Simulation summary

RPBE gives HfC (Fm-3m, no. 225) (in tension along [110], other stresses relaxed) (remark: the same calculation in r2SCAN missed its lab check; in r2SCAN an instability sets in before the peak) an ideal tensile strength (ITS, first local maximum in true stress) of 52.8 GPa.
HSE06 on r2SCAN geometries gives InP (P63mc) (wurtzite structure, in tension along [10-10], other stresses relaxed) (remark: the same calculation in r2SCAN missed its lab check) an ideal strength in tension, estimated at the strain where the r2SCAN stress peaks of 12.5 GPa.
RPBE predicts that the Σ3 (55-1)/(117)[1-10] asymmetric tilt grain boundary in fcc Cu (pulled along its normal at 0 K with the lateral lattice held, 53-site bicrystal 2.5 Å across at its narrowest with boundaries 13 Å apart, 450 eV cutoff) (remark: not checked against measurements; usually a few % past an instability) has an ideal strength in tension, taken as the highest normal stress of 11.8 GPa.
DFT (PBEsol) gives RhSi (P213, no. 198) (B20 structure, in tension along [100], other stresses relaxed) (remark: the same calculation in r2SCAN missed its lab check) an ideal tensile strength (ITS, first local maximum in true stress) of 8.56 GPa.
HSE06 on r2SCAN geometries gives AlAs (F-43m, no. 216) (under a constant hydrostatic pressure of 8 GPa, in tension along [111], other stresses relaxed, stress and strain counted from the hydrostatic state) (remark: not checked against measurements) an ideal strength in tension, estimated at the strain where the r2SCAN stress peaks of 24.8 GPa.
HSE06 on r2SCAN geometries gives TiO2 (I41/amd) (anatase structure, in tension along [001], other stresses relaxed) (remark: the same calculation in r2SCAN missed its lab check; in r2SCAN an instability sets in before the peak) an ideal strength in tension, estimated at the strain where the r2SCAN stress peaks of 18.0 GPa.
r2SCAN meta-GGA gives NbAl3 (I4/mmm, no. 139) (D022 structure, under a constant hydrostatic tension of 2 GPa, in tension along [001], other stresses relaxed, stress and strain counted from the hydrostatic state) (remark: not checked against measurements; in r2SCAN an instability sets in before the peak) an ideal tensile strength (ITS, first local maximum in true stress) of 30.4 GPa and a nominal tensile strain at the stress maximum of 25 %.
DFT (PBEsol) predicts that ZrO2 (Pca21) (polar orthorhombic structure, axes b < c < a, in tension along [100], other stresses relaxed) (remark: the same calculation in r2SCAN missed its lab check; the functionals may not fail in the same way) has an ideal tensile strength (ITS, first local maximum in true stress) of 12.2 GPa.
r2SCAN meta-GGA gives NiGe (Pnma, no. 62) (MnP-type structure, axes b < a < c, in tension along [010], other stresses relaxed) (remark: this method missed its lab check) an ideal tensile strength (ITS, first local maximum in true stress) of 12.7 GPa and an ideal strength normalized by Young's modulus of 0.111.
RPBE gives Si3N4 (P31c, no. 159) (α-Si3N4-type structure, in tension along [0001], other stresses relaxed) (remark: the same calculation in r2SCAN missed its lab check) an ideal tensile strength (ITS, first local maximum in true stress) of 53.1 GPa.
RPBE gives ordered Mg-for-Ru substitution (1 per 16 Ru sites) in Ru (P63/mmc, no. 194) (neutral Ru15Mg cell of symmetry P-6m2, in tension along [0001], other stresses relaxed) (remark: not checked against measurements; earlier instabilities weren't tested; the pure host has one before its peak) an ideal tensile strength (ITS, first local maximum in true stress) of 27.7 GPa, a nominal tensile strain at the stress maximum of 15 % and a relative change in ideal tensile strength (ITS) compared with the undoped material of -30.3 %.
RPBE gives ordered Zr-for-Ti substitution (1 per 8 Ti sites) in TiN (Fm-3m, no. 225) (neutral Ti7ZrN8 cell of symmetry Fm-3m, in tension along [100], other stresses relaxed) (remark: not checked against measurements; earlier instabilities weren't tested; the pure host has one before its peak) an ideal tensile strength (ITS, first local maximum in true stress) of 27.2 GPa, a nominal tensile strain at the stress maximum of 12.5 % and a relative change in ideal tensile strength (ITS) compared with the undoped material of -3.9 %.
DFT (PBEsol) predicts that Ge3N4 (P63/m) (β-Si3N4-type structure, in tension along [0001], other stresses relaxed) (remark: the same calculation in r2SCAN missed its lab check) has an ideal tensile strength (ITS, first local maximum in true stress) of 34.7 GPa.
RPBE predicts that NbSi2 (P6222, no. 180) (C40 structure, in tension along [2-1-10], other stresses relaxed) (remark: the same calculation in r2SCAN missed its lab check) has an ideal tensile strength (ITS, first local maximum in true stress) of 26.6 GPa.
RPBE predicts that GeTe (R3m, no. 160) (polar rhombohedral structure, in tension along [2-1-13], other stresses relaxed) (remark: the same calculation in r2SCAN missed its lab check; the functionals may not fail in the same way) has an ideal tensile strength (ITS, first local maximum in true stress) of 0.72 GPa.
r2SCAN meta-GGA predicts that SiC (P63mc, no. 186) (6H polytype, in tension along [0001], other stresses relaxed) (remark: this method missed its lab check) has an ideal tensile strength (ITS, first local maximum in true stress) of 48.4 GPa and an ideal strength normalized by Young's modulus of 0.085.
HSE06 on r2SCAN geometries gives BaZrO3 (Pm-3m) (cubic perovskite structure, in tension along [111], other stresses relaxed) (remark: the same calculation in r2SCAN missed its lab check; in r2SCAN an instability sets in before the peak) an ideal strength in tension, estimated at the strain where the r2SCAN stress peaks of 59.6 GPa.
HSE06 on r2SCAN geometries predicts that ScN (Fm-3m, no. 225) (in tension along [111], other stresses relaxed) (remark: the same calculation in r2SCAN missed its lab check; in r2SCAN an instability sets in before the peak) has an ideal strength in tension, estimated at the strain where the r2SCAN stress peaks of 98.8 GPa.
RPBE predicts that Mo3Si (Pm-3n, no. 223) (Cr3Si-type structure, in tension along [100], other stresses relaxed) (remark: the same calculation in r2SCAN missed its lab check; in r2SCAN an instability sets in before the peak) has an ideal tensile strength (ITS, first local maximum in true stress) of 36.2 GPa.
r2SCAN meta-GGA predicts that BAs (F-43m, no. 216) (in tension along [221], other stresses relaxed) (remark: this method missed its lab check) has an ideal tensile strength (ITS, first local maximum in true stress) of 29.0 GPa and an ideal strength normalized by Young's modulus of 0.088.